{"formula": "monoclinic Zn2Ga2Sn2BiSb5", "sg": "C2", "xc": "HSE06", "ΔE_mix vs. Imm2 ZnGaSnSb3 and Imm2 ZnGaSnBi3 [meV per atom]": 0.682}